{"formula": "Co2VGe (211) surface", "sg": "Fm-3m, #225", "xc": "r²SCAN", "surface energy γ [J m⁻²]": 2.2}
{"formula": "RbBiZnTe3 (041) surface", "sg": "Cmcm, #63", "xc": "r²SCAN+rVV10", "surface energy γ [J m⁻²]": 0.4}